DFT results

Crystal; Space group; Case; observed; Theory; Remark; Calculated band gap [eV]
ordered W0.5Mo0.5S0.5Se1.5; P2/m; two-dimensional (2D) nanosheet, layer count 2; -; HSE06+D3; -; 1.9
CsCaBr3(100) slab; Cmcm; film thickness 8.6 Å; -; HSE12s; -; 4.6
Zr3Fe2Ir(110) slab; P4/mmm; film thickness 9.0 Å; -; HISS; -; 0.0
Mg3Y3AgZn2(10-10) slab; P-62m; film thickness 19.4 Å; -; PBEsol; -; 0.0
HfPt8; I4/mmm; -; -; r2SCAN; -; 0.0
BaAuNiF6; C2; -; -; B3LYP; -; 3.1
VTaO4(010) slab; P21/c; film thickness 7.0 Å; -; GAM; doubtful: the gap is so narrow that the bands may be crossed or inverted; 0.1
La4Pt4MgIn; P4/m; -; -; r2SCAN; -; 0.0
IrRhAl4; -; (010) film, about 7 Å thick (on the ordered crystal's own axes); -; HSE06; -; 0.0
PbMnBr4; P2/m; -; -; HISS; -; 4.1
ordered NbW0.5Mo0.5C2(11-20) slab; P3m1; film thickness 7.4 Å; -; HISS; -; 0.0
W2S3Te; C2/m; sheet, 4 layers; -; HISS; -; 1.3
MnPd4Zn3; Pmmm; -; -; PBEsol+DMFT; -; 0.0
LaGa6; P4/nbm; -; -; HSE12s; -; 0.0
CaAg2GaS4(100) slab; I-42m; film thickness 6.8 Å; -; HISS; -; 0.0
KAg2PSe4(100) slab; I-42m; film thickness 10.3 Å; -; PBEsol; -; 0.9
Hf3NiGe2(100) slab; Pnma; film thickness 10.6 Å; -; PBEsol+DMFT; -; 0.0
ordered Cu2NiSi0.5Ge0.5O5; Cm; -; -; HSE06; -; 2.9
ordered Rb0.5K1.5NaAs(11-20) slab; P3m1; film thickness 5.3 Å; -; r2SCAN; -; 0.4
LuCuO3(100) slab; Pnma; film thickness 9.1 Å; -; HSE12s+SOC; -; 2.1
Al3As2Sb; P63mc; (10-10) surface, 3.6 Å film; -; LDA; -; 1.8
GeO2; -; (001) slab, ~10 Å thick; -; HSEsol; -; 3.7
Nb3Se2; I4/mmm; two-dimensional (2D) nanosheet, 1 monolayer; -; TM; -; 0.0
Ti2InN; R-3m; -; Ti2InN (Cr2AlC type, P63/mmc): band gap 0 eV (a metal, no gap); HSE06; -; 0.0